Q: What does r2SCAN give for Pca2₁ ZrO$_2$ with 3.12% Al on cation sites and 1.56% F on anion sites (stress-free, one quasi-random Zr31AlO63F cell, uniform polarization reversal with the polar and spacer layers swapping roles) (remark: not checked against measurements)?
A: The energy of the reversed state relative to the start, with the dopants left in place is 14.4 meV per formula unit and the spontaneous polarization (half the charge switched along c) is 46.8 μC/cm².

Task: estimate the LDA result for polar o-HfO$_2$ co-doped on the cation sublattice with La (3.12%) and Ta (3.12%) (stress-free, one quasi-random Hf30LaTaO64 cell, uniform polarization reversal with the polar and spacer layers swapping roles) (remark: not checked against measurements).
Answer: energy of the reversed state relative to the start, with the dopants left in place -0.1 meV per formula unit and spontaneous polarization (half the charge switched along c) 55.9 μC/cm²

Q: What does LDA give for polar orthorhombic (Pca21) HfO2 with Zr on 50% of the cation sites, with the dopants filling adjacent cation planes in turn, normal to the polar phase's b axis (stress-free, Hf16Zr16O64 cell, uniform polarization reversal with the polar and spacer layers swapping roles) (remark: not checked against measurements)?
A: The energy of the reversed state relative to the start, with the dopants left in place is 0.8 meV per formula unit and the spontaneous polarization (half the charge switched along c) is 56.6 μC/cm².

Task: estimate the r2SCAN result for charge-compensated Al/Sc co-doped polar orthorhombic Hf$_{0.5}$Zr$_{0.5}$O$_2$ (Pca2_1) with Al on 6.25% and Sc on 6.25% of cation sites and vacancies on 3.12% of O sites (stress-free, one quasi-random Hf14Zr14Al2Sc2O62 cell, uniform polarization reversal through the tetragonal structure) (remark: not checked against measurements; a more distorted form of the stress-free polar phase is lower).
Answer: energy of the reversed state relative to the start, with the dopants left in place 42.7 meV per formula unit and spontaneous polarization (half the charge switched along c) 41.2 μC/cm²